Simulation summary

## Rh3Te4 [C2/m], (2 0 -1) surface plane, Te-terminated, with Rh, Te and Rh beneath
r²SCAN results
surface energy γ: 0.33 J m-2

## arsenic selenide [C2/m], (2 0 1) surface plane, Se-terminated, with Se and As beneath
r2SCAN+rVV10 results
surface energy γ: 0.22 J m-2

## AlZr3N2 [P63/mmc], (10-10) surface plane, terminated by 0.5 Al (out of AlZr), with Zr (out of ZrN), N (out of ZrN), Al0.5Zr (out of AlZr) and ZrN beneath
r²SCAN results
surface energy γ: 1.65 J m-2

## škáchaite (CaCo(CO3)2), (10-14) surface plane, O-terminated, with O and C beneath
r2SCAN+U results
surface energy γ: 0.54 J m-2

## PtAuF6 [P-1], (1 0 0) surface plane, terminated by half a layer of AuF2, with F beneath
r²SCAN results
surface energy γ: 0.30 J m-2

## L21 YAu2In, (1 1 0) surface plane, YAu2In-terminated, with YAu2In beneath
r²SCAN results
surface energy γ: 1.03 J m-2

## dysprosium aluminate perovskite, (0 0 1) surface plane, terminated by 2 O, with O beneath
r²SCAN results
surface energy γ: 1.88 J m-2

## BaSr2AlO4F [I4/mcm], (1 0 0) surface plane, Sr-terminated, with 2 O beneath
r²SCAN results
surface energy γ: 1.05 J m-2

## LaNiO3 [R-3c], (10-14) surface plane, O-terminated, with LaNiO beneath
r²SCAN results
surface energy γ: 1.29 J m-2

## Ca2PtRhO6 [C2/m], (0 1 0) surface plane, Ca2PtRhO6-terminated, with Ca2PtRhO6 beneath
r²SCAN results
surface energy γ: 2.09 J m-2

## TiSnO4 [Cmmm], (1 0 0) surface plane, O-terminated, with TiSnO2 beneath
r²SCAN results
surface energy γ: 1.21 J m-2

## cesium lanthanum sulfate [P21/c], (1 0 -2) surface plane, terminated by 2 O, with O beneath
r²SCAN results
surface energy γ: 0.27 J m-2

## Hf4CuSi4 [C2/m], (0 0 1) surface plane, HfSi-terminated, with HfSi and Cu beneath
r²SCAN results
surface energy γ: 2.00 J m-2

## LiZn(CO3)(OH) [Pmn21], (1 0 0) surface plane, LiZn(CO3)(OH)-terminated, with LiZn(CO3)(OH) beneath
r²SCAN results
surface energy γ: 0.52 J m-2

## Ti6N [P-31m], (0001) surface plane, terminated by 3 Ti, with N beneath
r²SCAN results
surface energy γ: 2.43 J m-2

## InGeSe [R-3m], (0001) surface plane, Se-terminated, with In beneath
r2SCAN+rVV10 results
surface energy γ: 0.13 J m-2